Simulation summary

When trigonal ZnMgO2(11-20) surface (space group P3m1) (t_film = 4.9 Å) is calculated with PBEsol, the electron affinity is 3.15 eV.

We ran PBEsol on Pt2Mo-type Ni2Mo(001) surface (t_film = 15.2 Å) and found that its mean distance to the nearest neighbour is 2.509 Å, its distance between the film's outermost nuclei is 13.81 Å and its shortest distance between two atoms is 2.488 Å.

When tetragonal SnAuCu(001) surface (space group I4/mmm) (t_film = 12.8 Å) is calculated with revPBE, the work function is 4.38 eV.

We ran r2SCAN on the (11-20) surface of In2AlP2Sb (space group P-3m1) (7.6 Å film) (remark: doubtful) and found that its density of states within about 0.2 eV of the Fermi level is 0.222 states/eV per atom.

We ran PBE on fluorite-type CuAl2(110) surface (t_film = 4.1 Å) (remark: doubtful) and found that its density of states within about 0.2 eV of the Fermi level is 0.497 states/eV per atom.

We ran vdW-DF on the (100) surface of Pt2GeSi (space group Pmma) (7.4 Å film) (remark: doubtful: it includes the strain energy of another functional's geometry) and found that its surface energy is 0.52 J/m².

When monoclinic MoW3Si8 (space group P2/m) is calculated with PBEsol, the lattice constant a is 4.519 Å, the lattice constant b is 4.527 Å and the lattice constant c is 7.836 Å.

When MgCd2S3 (space group Pmn21) is calculated with r2SCAN, the calculated widest gap near the Fermi level is 2.019 eV and the calculated gap between filled and empty levels is 2.019 eV.

When a neutral carbon self-interstitial in rhombohedral CrTiC2 (space group R-3m) (periodic cell with 28 atoms) is calculated with PBEsol, the largest shift of a host atom is 0.508 Å.

When bismuth at the antimony position (4-fold site) in trigonal B2AlAsSb2 (space group P3m1) (1/8 substitution) is calculated with MACE-MPA-0 (machine-learned potential), the substitution energy is 0.74 eV.

We ran MACE-MPA-0 (machine-learned potential) on a neutral vacant selenium site in hexagonal Cd3SeTe2 (space group P6_3mc) (pure-element reservoirs, 36-atom supercell) and found that its formation energy is 2.44 eV.

When trigonal Zn5CdS3O3 (space group P3m1) is calculated with LDA (remark: doubtful), the shear modulus (Hill average) is 27.18 GPa, the Young's modulus (Hill average) is 75.03 GPa, the elastic constant C11 is 139.9 GPa, the elastic constant C12 is 87.54 GPa, the elastic constant C13 is 75.99 GPa and the elastic constant C33 is 183.0 GPa.

We ran r2SCAN on triclinic Mo2CuLi2O8 (space group P-1) and found that its volume is 10.7 Å³ per atom.

When orthorhombic PdSi(001) surface (t_film = 12.2 Å) is calculated with PBEsol, the surface energy is 1.81 J/m².

We ran PBE on monoclinic Ni3PdSi4 (space group Pm) (remark: doubtful: it includes the strain energy of another functional's geometry) and found that its formation energy is -0.48 eV per atom.

We ran MACE-MPA-0+D3(BJ) (machine-learned potential) on the (001) surface of YTaO4 (space group P21) (10.6 Å film) and found that its surface energy is 2.15 J/m².